{"compound": "Ta4NbN5", "space_group": "P-6m2", "method": "r2SCAN", "formation energy per atom [eV atom⁻¹]": -1.33}
{"compound": "Rh₂SbAsSe₂", "space_group": "P2₁", "method": "SevenNet-l3i5+D3(BJ) (machine-learned potential)", "modulus of rigidity (Hill average) [GPa]": 41.77, "Hill-averaged Young's modulus [GPa]": 113.4, "maximum phonon frequency at Γ (simulation cell) [cm-1]": 232.2, "mixing energy relative to RhSbSe and RhAsSe in the P213 structure [meV/atom]": 14.22, "VRH Poisson's ratio": 0.358, "polycrystalline longitudinal sound velocity [km s⁻¹]": 4.753}
{"compound": "ordered AlP₀.₆As₀.₄", "space_group": "C2", "method": "GFN1-xTB (tight binding)", "remark": "without LO-TO splitting", "maximum zone-center phonon frequency (no LO-TO splitting) [cm-1]": 406}
{"compound": "Co3CuAl2", "space_group": "P4mm", "method": "HSE06", "remark": "doubtful: it relaxed to a cell whose proportions differ from the given one's by over 8%", "K0 [GPa]": 120}
{"compound": "ZnZr₃", "space_group": "P6̄m2", "method": "LDA", "formation energy per atom [eV atom⁻¹]": 0.00}
{"compound": "LiBaSF", "space_group": "P4/nmm", "method": "HLE16", "computed minimum direct band gap [eV]": 4.610}
{"compound": "wurtzite-stannite Ag₂ZnSiS₄", "method": "LDA", "remark": "doubtful: it includes the strain energy of another functional's geometry", "formation energy per atom [eV atom⁻¹]": -0.54}
{"compound": "MgPt₂Si₂", "space_group": "C2/m", "method": "WC", "atomic volume [Å3/atom]": 16.6}